Calculated properties

## Ta₂Cr₃Al in R3̄m, #166
r²SCAN results
electric field gradient (EFG) Vzz at tantalum nuclei: -1.80 ×10²¹ V/m²
electric field gradient asymmetry η at the tantalum nucleus: 0.00
absolute value of the nuclear quadrupole coupling constant of tantalum: 138 MHz
maximum tantalum nuclear quadrupole resonance (NQR) frequency: 29.5 MHz
electric field gradient (EFG) Vzz at chromium nuclei: 3.00 ×10²¹ V/m²
electric field gradient asymmetry η at the chromium nucleus: 0.12